r2SCAN+rVV10 predicts that a shorted capacitor of monoclinic (P21/c) ZrO2 (001) between Ni(001) electrodes (8 cation planes thick, clamped to the polar phase's lattice, twofold axis a along the polar phase's long axis, fcc Ni strained to fit the film, abrupt single-domain model, at the wider of its two interfaces) (remark: not checked against measurements) has an areal density of contacts from the film's O to the electrode's Ni of 11.3 per nm², a shortest length of contacts from the film's O to the electrode's Ni of 1.93 Å, a mean length of contacts from the film's O to the electrode's Ni of 1.96 Å, an areal density of contacts from the film's Zr to the electrode's Ni of 26.3 per nm², a shortest length of contacts from the film's Zr to the electrode's Ni of 2.60 Å and a mean length of contacts from the film's Zr to the electrode's Ni of 3.14 Å.